Mg3STe2 (P-3m1)
functional: PET-OMAD-S (machine-learned potential)
elastic tensor component C44: 38.23 GPa
VRH Poisson's ratio: 0.254
longitudinal wave velocity of the polycrystalline aggregate: 4.771 km s⁻¹
v_t (polycrystal): 2.738 km s⁻¹
Debye temperature from elastic constants: 319.3 K

TiWAl (Cmcm), on the lattice of VWAl
functional: DFT-PBEsol
electron-phonon coupling constant λ: 0.750
electronic mean free path ℓ at room temperature: 3.262 nm